Task: estimate the PBEsol result for the (110) surface of Ni2Ge3O8 in C2/m (9.8 Å film).
Answer: computed band gap 0.35 eV

Experiment gives Sn (Fd-3m) a band gap of 0.0 eV (α (gray tin), zero-gap).
Task: estimate the HSE06 result for gray tin (elemental tin).
Answer: computed band gap 0.00 eV

Q: What does HSE06 give for Ag4Cd2PbSnTe8 in Amm2?
A: The computed band gap is 0.00 eV.

Q: What does r2SCAN give for Hf4Te3Se in C2?
A: The computed band gap is 0.00 eV.

Q: What does HISS give for a (11-20) slab of Ba2BiCaO6 in R-3 (9.2 Å film)?
A: The computed band gap is 0.00 eV.

Task: estimate the PBEsol result for the (001) surface of Ag8Al3 in C2/m (10.1 Å film).
Answer: computed band gap 0.00 eV

Q: What does HISS give for a (100) slab of AgCuSr in I-4m2 (4.3 Å film)?
A: The computed band gap is 0.00 eV.

Task: estimate the v2-sregTM result for BiS2Sc3Se4 in P2_1/m.
Answer: computed band gap 1.33 eV

Q: What does LDA give for a film, in (110) orientation, of AuMgSr2 (about 8 Å thick (on the ordered crystal's own axes), with Ag for the outermost Au)?
A: The computed band gap is 0.00 eV.

Q: What does r²SCAN+D3(BJ)-ATM give for a (010) slab of CuRb2S4V in Fddd (16.6 Å film)?
A: The computed band gap is 0.72 eV.

Task: estimate the PBEsol+DMFT result for Co4PdPt2Mn2 in C2/m.
Answer: computed band gap 0.00 eV

Task: estimate the HISS result for HMgN in Ama2.
Answer: computed band gap 4.79 eV